Crystal	Space group	Case	Functional	Remark	Result
Cs₂Li₂ZrSe₄	#21	As replacing Se (AsSe), substituted fraction x = 1/16	B3LYP	-	calculated widest gap near the Fermi level 1.828 eV; calculated gap between filled and empty levels 1.742 eV; net spin moment of the cell 1 μB; largest spin moment on one atom 0.444 μB
Mg3Hf3Zr	P63/m	neutral Hf interstitial, 28-atom cell, from the pure elements	r2SCAN+SOC	doubtful: it includes the strain energy of another functional's geometry	defect formation energy 2.36 eV